First-principles data

Within r2SCAN+D3(BJ), Zr₂Br₃ClI₄ (space group P1, No. 1) is found to have a formation energy per atom of -1.62 eV atom⁻¹.
intermetallic SrMg₂Pt (space group R3m, No. 160) was studied in MS-B86bl, where its density of states N(E) averaged over approximately EF ± 0.4 eV equals 0.533 states/eV per atom.
Within DFT-PBEsol, Pt substituting for Pd in B2 MnPd (space group Pm-3m) (1 in 16) is found to have a cell parameter a of 3.050 Å, an average nearest-neighbor distance at the 8-coordinate dopant site of 2.637 Å and a relative change in volume per atom of 0.020 %.
Within DFT (LDA), a sheet of CdCl2 (space group R-3m) (1 layer) is found to have an electron affinity of 3.71 eV.
Li₄Mn₂Br₇Cl (space group P1, No. 1) (near configuration) was studied in HSEsol, where its calculated largest energy gap near the Fermi level equals 4.376 eV, its calculated E_gap (HOMO-LUMO) equals 4.376 eV, its net magnetic moment of the simulation cell (spin only) equals 20 μB and its maximum local spin moment equals 4.653 μB.
Within HSE06+D3(BJ), neutral Va(S) (site 7 of 8) in tungsten titanium molybdenum sulfide WTiMo₂S₈ (space group P3m1, No. 156) (36 atoms per supercell, pure elements as reference) (remark: doubtful: it includes the strain energy of another functional's geometry) is found to have an energy of formation of 3.93 eV.
the bismuth gallium oxide BiGaO₃ (space group Cm, No. 8) was studied in DFT-r2SCAN, where its cell volume per atom equals 13.1 Å^3/atom.
Within DFT-PBEsol, V2Au (space group C2/m) is found to have a cell volume per atom of 14.5 Å^3/atom.
an intermetallic Mg₄ZnGa(1 1 0) slab (space group P4/mmm, No. 123) (6.9 Å thick) was studied in DFT-r2SCAN (remark: doubtful), where its density of states N(E) averaged over approximately EF ± 0.2 eV equals 0.443 states/eV per atom.
Within HSEsol+SOC, the (112̄0) face of cadmium indium oxide Cd₂In₂O₅ (space group R3m, No. 160) (5.3 Å thick) is found to have a calculated minimum direct band gap of 1.810 eV.
Within DFT-r2SCAN, W(Zn) in sphalerite (ZnS) (sublattice concentration 1/16) is found to have a cell parameter a of 5.396 Å, an average nearest-neighbor distance at the 4-coordinate dopant site of 2.332 Å and a relative change in volume per atom of 0.631 %.
In3GaSe2S2 (space group Cm) was studied in DFT (LDA) (remark: doubtful: it includes the strain energy of another functional's geometry), where its formation energy per atom equals -0.51 eV atom⁻¹.
Within BEEF-vdW, the tantalum tungsten boride TaWB (space group P4/mbm, No. 127) is found to have a density of states N(E) averaged over approximately EF ± 0.4 eV of 0.418 states/eV per atom.
Within SevenNet-l3i5 (machine-learned potential), intermetallic WRh₃ (space group Pmmn, No. 59) is found to have a formation energy per atom of -0.27 eV atom⁻¹.
Within PET-OMat-S (machine-learned potential), intermetallic PtCuZn₃ (space group C2/c, No. 15) is found to have a shear modulus (VRH average) of 34.26 GPa, an E_Hill of 94.08 GPa, a polycrystalline Poisson's ratio ν (Hill average) of 0.373, a longitudinal wave speed cL in a polycrystal of 3.963 km s⁻¹, a polycrystalline shear wave velocity of 1.783 km s⁻¹ and a θD^el of 248.3 K.
Within DFT-HSE06, N(C) (site 1 of 3) in Ge₇Si₄C₃ (space group Cm, No. 8) (sublattice concentration 1/9) is found to have a density of states N(E) averaged over approximately EF ± 0.4 eV of 0.065 states/eV per atom.
intermetallic TiTaW₂ (space group Imm2, No. 44) was studied in PET-OMat-S (machine-learned potential), where its shear modulus (VRH average) equals 61.98 GPa, its E_Hill equals 169.0 GPa, its polycrystalline Poisson's ratio ν (Hill average) equals 0.363, its longitudinal wave speed cL in a polycrystal equals 4.411 km s⁻¹, its polycrystalline shear wave velocity equals 2.045 km s⁻¹ and its θD^el equals 268.2 K.
Neutral Va(Pd) (8-fold site) in intermetallic MgTi₂Pd₄Zn (space group R3̄m, No. 166) (cell size N_atoms = 32) was studied in DFT-r2SCAN, where its density of states N(E) averaged over approximately EF ± 0.4 eV equals 0.782 states/eV per atom.
an intermetallic Ba₄Sr₄Ca₅(1 0 1) slab (space group I4/m, No. 87) (11.0 Å thick) was studied in SOGGA (remark: doubtful: it includes the strain energy of another functional's geometry), where its surface energy per unit area equals 0.49 J/m^2.
The (1 0 0) face of scandium selenide Sc₂Se (space group Pnma, No. 62) (10.8 Å thick) was studied in r2SCAN+D3(BJ)-ATM, where its density of states N(E) averaged over approximately EF ± 0.2 eV equals 0.940 states/eV per atom.
Within DFT-HSE06, Ta(W) in aluminum tungsten oxide Al₂WO₆ (space group P4₂/mnm, No. 136) (sublattice concentration 1/4) (remark: doubtful: a missing or small moment may come from starting with too little spin, or none) is found to have a calculated largest energy gap near the Fermi level of 2.896 eV and a calculated E_gap (HOMO-LUMO) of 0.000 eV.
Ga substituting for Ti in TiRh3 (space group Pm-3m) (1 in 8) was studied in r2SCAN+SOC, where its density of states N(E) averaged over approximately EF ± 0.4 eV equals 0.824 states/eV per atom.
The (0 0 1) face of potassium iridium oxide K₂IrO₄ (space group C2/m, No. 12) (17.4 Å thick) was studied in BEEF-vdW (remark: doubtful: the run may have ended in a false, metastable or unconverged electronic or spin state), where its magnetic moment equals 0.04 Bohr magnetons per atom.
Within DFT-r2SCAN, a slab cut parallel to the (110) plane of intermetallic Sr₂AuBi (approximately 8 Å thick, with As on the outermost Bi sites) is found to have an E_vac − E_VBM of 3.01 eV.
the barium strontium titanium oxide Ba₅SrTiO₈ (space group Immm, No. 71) was studied in rigid-ion Morse (force field), where its compression modulus equals 61 GPa.
TbHO₂ (space group P2₁/m, No. 11) was studied in DFT-PBEsol, where its minimum interatomic distance equals 0.979 Å.
The (1 0 0) face of scandium iron phosphide ScFe₄P₂ (space group P4₂/mnm, No. 136) (10.2 Å thick) was studied in PBEsol+DMFT, where its largest lasting magnetic moment of any d shell in the paramagnetic regime equals 2.007 μB, its largest instantaneous d-electron local moment equals 2.442 μB and its quasiparticle mass enhancement equals 2.507.
Neutral Va(Al) in intermetallic YScPt₄Al₂ (space group P6̄m2, No. 187) (cell size N_atoms = 32) was studied in r2SCAN+SOC, where its density of states N(E) averaged over approximately EF ± 0.4 eV equals 0.464 states/eV per atom.
Te(Se) (5-fold site) in strontium lutetium copper selenide SrLuCuSe₃ (space group Cmcm, No. 63) (sublattice concentration 1/18) was studied in DSH, where its calculated largest energy gap near the Fermi level equals 2.266 eV and its calculated E_gap (HOMO-LUMO) equals 2.266 eV.
Within DFT-r2SCAN, Hg substituting for Ga in YPd8Ga4 (space group C2/m) (1 in 8) is found to have a density of states N(E) averaged over approximately EF ± 0.4 eV of 0.382 states/eV per atom.
B₂AsP (space group Pmc2₁, No. 26) was studied in DFT-r2SCAN, where its cell volume per atom equals 12.6 Å^3/atom.
Within DFT-r2SCAN, Si(In) (site 2 of 2) in intermetallic AuAg₁₅In₄ (space group P4/mmm, No. 123) (sublattice concentration 1/8) is found to have a cell parameter a of 4.190 Å, a lattice parameter c of 20.48 Å and a relative change in volume per atom of -0.895 %.